* Pd2MgSi in Pnma: r2SCAN Bader partial charge averaged over Mg sites 1.62 e, Bader partial charge averaged over Pd sites -0.94 e, Bader partial charge averaged over Si sites 0.25 e
* PaCaNa2S4 in P2/m: r2SCAN Bader partial charge averaged over Na sites 0.87 e, Bader partial charge averaged over Ca sites 1.52 e, Bader partial charge averaged over Pa sites 2.23 e, Bader partial charge averaged over S sites -1.37 e
* C8H20Cl2N2O3Pt in P-1: r²SCAN+rVV10 Bader partial charge averaged over N sites -1.03 e, Bader partial charge averaged over H sites 0.12 e, Bader partial charge averaged over Pt sites 1.34 e, Bader partial charge averaged over C sites 0.34 e, Bader partial charge averaged over O sites -1.15 e, Bader partial charge averaged over Cl sites -0.49 e
* In2Mg4N in I41/amd: r2SCAN Bader partial charge averaged over Mg sites 1.60 e, Bader partial charge averaged over In sites -1.89 e, Bader partial charge averaged over N sites -2.60 e